DFT results

Formula & Symmetry & Method & Formation energy per atom [eV atom⁻¹] \\
\hline
Al16Pt9Ce2 & #71 & r2SCAN & -1.1 \\
YbPSe4 & #2 & r²SCAN+rVV10 & -0.8 \\